r2SCAN run on trigonal TlNb(AsO4)2 (P-3m1) finished: number of electrons in occupied 6s states per Tl atom = 2.0, thallium 6s band centre (filled states only, valence band top at zero) = -2.08 eV, number of electrons in occupied 6p states per Tl atom = 0.4, thallium 6p band centre (filled states only, valence band top at zero) = -2.05 eV, number of electrons in occupied 4d states per Nb atom = 2.5, niobium 4d band centre (filled states only, valence band top at zero) = -4.63 eV
r2SCAN run on monoclinic La2RuAgZn (P21/m) finished: number of electrons in occupied 4d states per Ag atom = 9.8, occupied Ag 4d band centre relative to E_F = -5.12 eV, number of electrons in occupied 3d states per Zn atom = 10, occupied Zn 3d band centre relative to E_F = -7.27 eV
r2SCAN run on monoclinic CoRh2Te4 (C2/m) finished: number of electrons in occupied 3d states per Co atom = 7.8, occupied Co 3d band centre relative to E_F = -2.32 eV, number of electrons in occupied 4d states per Rh atom = 8.3, occupied Rh 4d band centre relative to E_F = -2.93 eV, number of electrons in occupied 5s states per Te atom = 1.8, occupied Te 5s band centre relative to E_F = -12.07 eV
r2SCAN run on monoclinic Ca2Pt6Ge (C2/m) finished: number of electrons in occupied 5d states per Pt atom = 9.1, occupied Pt 5d band centre relative to E_F = -3.17 eV, number of electrons in occupied 4s states per Ge atom = 1.4, occupied Ge 4s band centre relative to E_F = -9.88 eV, number of electrons in occupied 4p states per Ge atom = 2.9, occupied Ge 4p band centre relative to E_F = -4.57 eV
r2SCAN run on tetragonal MoMnGa (I4mm) finished: number of electrons in occupied 4d states per Mo atom = 5.5, occupied Mo 4d band centre relative to E_F = -2.41 eV, number of electrons in occupied 3d states per Mn atom = 5.7, occupied Mn 3d band centre relative to E_F = -2.78 eV, number of electrons in occupied 4s states per Ga atom = 1.1, occupied Ga 4s band centre relative to E_F = -7.48 eV
r2SCAN run on monoclinic LaY2ZrN4 (P2/m) finished: number of electrons in occupied 4d states per Zr atom = 2.1, occupied Zr 4d band centre relative to E_F = -3.57 eV, number of electrons in occupied 2p states per N atom = 4.1, occupied N 2p band centre relative to E_F = -3.40 eV
r2SCAN run on tetragonal Ti4NiSb2 (I4/mcm) finished: number of electrons in occupied 5p states per Sb atom = 3.8, occupied Sb 5p band centre relative to E_F = -3.32 eV
r²SCAN+U run on monoclinic Sr3CoFe2O9 (C2/m) finished: number of electrons in occupied 3d states per Co atom = 6.8, occupied Co 3d band centre relative to E_F = -5.20 eV, number of electrons in occupied 3d states per Fe atom = 5.6, occupied Fe 3d band centre relative to E_F = -6.03 eV, number of electrons in occupied 2p states per O atom = 5.1, occupied O 2p band centre relative to E_F = -2.68 eV
r²SCAN+rVV10 run on monoclinic CsCuTe3 (C2/c) finished: number of electrons in occupied 5p states per Te atom = 4.4, tellurium 5p band centre (filled states only, valence band top at zero) = -2.72 eV
r²SCAN+rVV10 run on monoclinic Ga2TeSeS (Cc) finished: number of electrons in occupied 4s states per Ga atom = 1.0, gallium 4s band centre (filled states only, valence band top at zero) = -7.11 eV, number of electrons in occupied 4p states per Ga atom = 1.8, number of electrons in occupied 5s states per Te atom = 1.7, tellurium 5s band centre (filled states only, valence band top at zero) = -10.63 eV, number of electrons in occupied 5p states per Te atom = 4.2
r2SCAN run on Y12Cu6In (Im-3) finished: number of electrons in occupied 4d states per Y atom = 2.1, occupied Y 4d band centre relative to E_F = -1.48 eV, number of electrons in occupied 3d states per Cu atom = 9.7, occupied Cu 3d band centre relative to E_F = -3.54 eV, number of electrons in occupied 5s states per In atom = 1.2, occupied In 5s band centre relative to E_F = -5.68 eV
r²SCAN+rVV10 run on orthorhombic Ba2CdAsP (Cmc21) finished: number of electrons in occupied 5p states per Ba atom = 6.0, barium 5p band centre (filled states only, valence band top at zero) = -13.13 eV, number of electrons in occupied 4d states per Cd atom = 10, cadmium 4d band centre (filled states only, valence band top at zero) = -8.60 eV, number of electrons in occupied 4s states per As atom = 1.8, arsenic 4s band centre (filled states only, valence band top at zero) = -9.44 eV
r²SCAN+rVV10 run on tetragonal Ag4I2BrCl (I-42m) finished: number of electrons in occupied 3p states per Cl atom = 5.6, chlorine 3p band centre (filled states only, valence band top at zero) = -3.28 eV
r2SCAN run on monoclinic Y3MgNi (P21/m) finished: number of electrons in occupied 4d states per Y atom = 2.2, occupied Y 4d band centre relative to E_F = -1.36 eV, number of electrons in occupied 3d states per Ni atom = 8.9, occupied Ni 3d band centre relative to E_F = -2.04 eV
r2SCAN run on orthorhombic CoGaGe (Pnma) finished: number of electrons in occupied 3d states per Co atom = 8.0, occupied Co 3d band centre relative to E_F = -1.94 eV, number of electrons in occupied 4s states per Ga atom = 1.1, occupied Ga 4s band centre relative to E_F = -7.12 eV, number of electrons in occupied 4p states per Ga atom = 2.1, occupied Ga 4p band centre relative to E_F = -4.66 eV
r2SCAN run on tetragonal Mg2MoPd9 (P4/mmm) finished: number of electrons in occupied 4d states per Mo atom = 5.0, occupied Mo 4d band centre relative to E_F = -3.13 eV, number of electrons in occupied 4d states per Pd atom = 9.4, occupied Pd 4d band centre relative to E_F = -2.81 eV
r2SCAN run on In3Ga9Sn2 (Immm) finished: number of electrons in occupied 4p states per Ga atom = 1.9, occupied Ga 4p band centre relative to E_F = -3.98 eV, number of electrons in occupied 5s states per Sn atom = 1.4, occupied Sn 5s band centre relative to E_F = -6.58 eV, number of electrons in occupied 5p states per Sn atom = 2.2, occupied Sn 5p band centre relative to E_F = -3.63 eV
r2SCAN run on monoclinic Cs3ZnF6 (C2/m) finished: number of electrons in occupied 5p states per Cs atom = 5.9, occupied Cs 5p band centre relative to E_F = -5.69 eV, number of electrons in occupied 3d states per Zn atom = 9.7, occupied Zn 3d band centre relative to E_F = -4.50 eV, number of electrons in occupied 2p states per F atom = 5.7, occupied F 2p band centre relative to E_F = -1.83 eV
r²SCAN+U run on monoclinic BaMn2TiSi2O10 (P21/m) finished: number of electrons in occupied 3p states per Si atom = 0.9, silicon 3p band centre (filled states only, valence band top at zero) = -5.01 eV, number of electrons in occupied 2p states per O atom = 5.1, oxygen 2p band centre (filled states only, valence band top at zero) = -3.15 eV
r²SCAN+rVV10 run on monoclinic C16H14BN6Tl (P21) finished: number of electrons in occupied 6s states per Tl atom = 1.9, thallium 6s band centre (filled states only, valence band top at zero) = -2.71 eV, number of electrons in occupied 6p states per Tl atom = 0.7, thallium 6p band centre (filled states only, valence band top at zero) = -1.68 eV, number of electrons in occupied 2p states per B atom = 2.1, boron 2p band centre (filled states only, valence band top at zero) = -2.92 eV
r2SCAN run on tetragonal CrPd4Cu (P4/mmm) finished: number of electrons in occupied 3d states per Cr atom = 4.8, occupied Cr 3d band centre relative to E_F = -1.96 eV, number of electrons in occupied 4d states per Pd atom = 9.3, occupied Pd 4d band centre relative to E_F = -2.74 eV, number of electrons in occupied 3d states per Cu atom = 9.8, occupied Cu 3d band centre relative to E_F = -2.11 eV
r2SCAN run on tetragonal YCrRh4Ga2 (P4/mmm) finished: number of electrons in occupied 4d states per Y atom = 2.2, occupied Y 4d band centre relative to E_F = -3.14 eV, number of electrons in occupied 3d states per Cr atom = 4.8, occupied Cr 3d band centre relative to E_F = -2.03 eV, number of electrons in occupied 4d states per Rh atom = 8.4, occupied Rh 4d band centre relative to E_F = -2.72 eV
r2SCAN run on cubic Ba2TiIrO6 (Fm-3m) finished: number of electrons in occupied 2p states per O atom = 5.1, occupied O 2p band centre relative to E_F = -3.77 eV
r²SCAN+U run on monoclinic PbCo2(HPO3)3 (Cm) finished: number of electrons in occupied 1s states per H atom = 1.1, hydrogen 1s band centre (filled states only, valence band top at zero) = -4.61 eV, number of electrons in occupied 3p states per P atom = 1.5, phosphorus 3p band centre (filled states only, valence band top at zero) = -5.90 eV, number of electrons in occupied 2p states per O atom = 5.1, oxygen 2p band centre (filled states only, valence band top at zero) = -3.42 eV